Simulation summary

amorphous In-Ga oxide (In:Ga = 1:1), O atom (bonded to 2 In and 1 Ga; 2.71 Å from the defect) at interstitial H (charge -1; as H on metal; nearest metals Ga at 1.6 Å, Ga at 2.5 Å, Ga at 2.5 Å, In at 2.9 Å and Ga at 3.2 Å) / HSE06 on r2SCAN geometries (remark: such values missed their lab check; a learned potential made the glass; usually not the lowest form at this charge) / quadrupole coupling C_Q of ¹⁷O: 5.90 MHz
amorphous indium gallium zinc oxide with an atomic ratio of In:Ga:Zn = 1:1:2, O atom (bonded to 2 In and 2 Ga at 1.87 to 2.50 Å), non-defective cell, melt-quench realization 1 / DFT (r2SCAN) (remark: such values missed their lab check; a learned potential made the glass) / quadrupole coupling C_Q of ¹⁷O: 4.17 MHz / field-gradient asymmetry η: 0.60
amorphous indium gallium zinc oxide with an atomic ratio of In:Ga:Zn = 1:3:2, O atom (bonded to 1 In, 1 Ga and 1 Zn; 2.94 Å from the defect) at an O vacancy holding two H (charge +2; as one H on metal and a hydroxyl; the missing O was bonded to 2 In, 1 Ga and 1 Zn; nearest metals Ga at 1.7 Å, In at 2.2 Å, Zn at 2.6 Å, In at 2.7 Å and Ga at 3.7 Å) / HSE06 on r2SCAN geometries (remark: such values missed their lab check; a learned potential made the glass) / quadrupole coupling C_Q of ¹⁷O: 4.90 MHz
amorphous indium gallium zinc oxide with an atomic ratio of In:Ga:Zn = 3:1:2, O atom (bonded to 2 In and 2 Zn at 1.94 to 2.42 Å), non-defective cell, melt-quench realization 2 / HSE06 on r2SCAN geometries (remark: such values missed their lab check; a learned potential made the glass) / quadrupole coupling C_Q of ¹⁷O: -2.84 MHz